Calculated properties

According to PBEsol+D3(BJ), Mg2CdZn2Se5 in R3m (+1.5% biaxial strain in the (0001) plane, other dimensions held) has a strain energy per atom of 4.415 meV per atom and a mean in-plane stress σ_∥ (positive = tensile) of 1.870 GPa. At the SevenNet-0 (machine-learned potential) level, Cu2HfY in P4/mmm shows a VRH shear modulus G of 27.23 GPa, a polycrystalline Young's modulus (Hill) of 74.45 GPa, an elastic stiffness coefficient c11 of 125.2 GPa, an elastic stiffness coefficient c12 of 86.05 GPa, an elastic stiffness coefficient c13 of 78.85 GPa and an elastic stiffness coefficient c33 of 107.3 GPa. According to HSE06 hybrid DFT, In2RuLi in Fm-3m has a calculated energy band gap of 0.0 eV. At the AM05 level, fergusonite lanthanum niobate (remark: doubtful: it includes the strain energy of another functional's geometry) shows a ΔH_f of -3.1 eV/atom.